Simulation summary

Compound & Functional & Work of separation per unit area [J m⁻²] & Shortest distance across the interface [angstrom] & CPD [eV] \\
\hline
Ru(10$\bar{1}$0) with a ScTe(10$\bar{1}$0) overlayer & r²SCAN+rVV10 & 2.29 & 2.47 & -1.30 \\